Calculated properties

compound, space group, case, method, distance between Zr and its closest neighboring atom at the core [Å], Löwdin charge on Zr at the dislocation core [e], "Hirshfeld μ(Zr), core site [μB]", "distance r from the core center, most stable site [Å]", Voronoi excess volume of its most favourable core site before segregation [%]
hexagonal Co, P63/mmc, "Zr_Co at a basal <a>-type edge dislocation, Burgers vector 1/3⟨11-20⟩, line along ⟨1-100⟩, glide plane (0001), one defect per 8.7 Å of line", RPBE, 2.58, -0.21, 0.45, 2.2, 5.4